Simulation summary

GeHfN$_8$Si$_3$Sn (space group Pm, No. 6) was studied in PBE, where its density ρ equals 5.215 g/cm^3, its mean nearest-neighbor separation equals 1.809 Å, its a equals 8.007 Å, its lattice parameter b equals 3.117 Å, its length of lattice vector c equals 8.062 Å and its conventional unit-cell parameter β equals 116.4 degrees. The (111) surface of antifluorite Li2Se (space group Fm-3m) (10.3 Å film) was studied in PBE+D3, where its calculated band gap equals 3.23 eV. Within PBE, a neutral $\mathrm{V_{Ge}}$ center in chalcopyrite zinc germanium arsenide (space group I$\bar{4}$2d, No. 122) (32-atom cell, from the pure elements) is found to have an energy of formation of 2.93 eV. Al$_3$Ga$_3$P$_4$Sb$_2$ (space group Pmm2, No. 25) was studied in PET-MAD-S 1.6 (machine-learned potential), where its G$_{VRH}$ equals 39.96 GPa, its Young's modulus E in the Hill approximation equals 100.1 GPa, its Poisson's ratio (Voigt–Reuss–Hill average) equals 0.252 and its Vickers hardness (empirical model) equals 6.034 GPa.